DFT results

| compound | system | method | remark | initial-state oxygen 1s core-electron binding energy minus its mean value in the film without defects [eV] | initial-state O 1s core-level binding energy shift relative to the same atom in the defect-free structure [eV] |
|---|---|---|---|---|---|
| a-InGaZnO₄ at a low density of 5.24 g/cm³ | O atom (bonded to 1 In, 1 Ga and 1 Zn; 3.26 Å from the defect) at interstitial H (charge +1; as a hydroxyl; nearest metals Zn at 2.6 Å, Zn at 2.6 Å, In at 2.8 Å, In at 2.9 Å and Ga at 3.2 Å) | r2SCAN | not checked against measurements; a learned potential made the glass; without the cell's charged background, about 0.2 eV higher per unit of positive charge; with the core hole its sign may differ | -0.42 | -0.04 |